Calculated properties

TlICl6 in R-3m
functional: r2SCAN
energy of formation: -0.43 eV per atom

BaCu2Ge in P63/mmc
functional: LDA
remark: doubtful: it includes the strain energy of another functional's geometry
energy of formation: -0.26 eV per atom

CoPtNi2Ge2 in P4mm
functional: PBEsol
energy of formation: -0.29 eV per atom

RbSrCl3 in R-3
functional: PBEsol+D3
remark: doubtful: it includes the strain energy of another functional's geometry
energy of formation: -2.56 eV per atom

Ca2ZrSnPN3 in Pm
functional: PBEsol
energy of formation: -0.87 eV per atom

MnFe3Ga4 in P4/mmm
functional: PBEsol
energy of formation: -0.13 eV per atom

cerium gallate (CeGaO3) in Pm-3m
functional: PBEsol
energy of formation: -2.58 eV per atom

strontium tetrasulfide (SrS4) in C2/c
functional: PBEsol
energy of formation: -0.70 eV per atom

Y6RuO12 in R-3
functional: PBEsol
energy of formation: -3.13 eV per atom

YMgAl4 in F-43m
functional: SevenNet-0 (machine-learned potential)
energy of formation: -0.31 eV per atom

Pb5CdSe3Te3 in P3m1
functional: MACE-MPA-0 (machine-learned potential)
energy of formation: -0.47 eV per atom

CaCu6As2 in P4/mmm
functional: HSE06
remark: doubtful: it includes the strain energy of another functional's geometry
energy of formation: -0.30 eV per atom

Ag9Zn in Pmmm
functional: PET-MAD-S 1.6 (machine-learned potential)
energy of formation: 0.00 eV per atom

VWGe in P4/nmm
functional: PBEsol
energy of formation: -0.01 eV per atom

BaSbO3 in C2/m
functional: r2SCAN
energy of formation: -2.27 eV per atom

niobium gallium carbide MAX phase in P63/mmc
functional: PET-OMat-S (machine-learned potential)
energy of formation: -0.55 eV per atom